Task: estimate the DFT (PBEsol) result for Mn substituting for Si in Ge4Si (I-4m2) (1 in 6).
Answer: substitutional energy 1.96 eV

Task: estimate the DFT (r2SCAN) result for a neutral Mg-on-Zn antisite defect (site 1 of 4) in Mg₃Zn₅O₈ (Cm) (simulation box of 32 atoms).
Answer: theoretical max. energy gap near EF 2.272 eV and theoretical E_gap (HOMO-LUMO) 2.272 eV

Task: estimate the DFT (PBE) result for a (100) slab of InGaSeTe (C2) (12.7-Å-thick slab).
Answer: theoretical minimum direct band gap 0.961 eV

Task: estimate the DFT (PBEsol) result for the (100) surface of In3Ga2As4Sb (Imm2) (8.5 Å film).
Answer: mean nearest-neighbour (NN) spacing 2.542 Å, separation of the film's two opposite outermost atomic planes 7.587 Å and min. internuclear distance 2.434 Å

Q: What does DFT (PBE) give for a (010) slab of PdSeS (P2₁/c) (8.5-Å-thick slab)?
A: The conduction band minimum below the vacuum level is 4.73 eV.

Q: What does DFT (PBE) give for the (100) surface of In3PSb2 (I-4m2) (9.1 Å film)?
A: The ionisation energy is 4.60 eV.

Task: estimate the DFT (PBEsol) result for a neutral Be-on-Au antisite in AuBe (P213) (32-atom cell).
Answer: density of states within about 0.4 eV of the Fermi energy 0.202 states/eV per atom

Task: estimate the DFT (PBE) result for substitutional As on the Te site (6-fold site) in a sheet of scandium(III) telluride (8.33% As doping) (remark: doubtful: the moment doesn't fit the electron count, so bands are partly filled on this k-mesh).
Answer: total magnetic moment per cell 0.532 μ_B and largest atomic spin magnetic moment 0.106 μ_B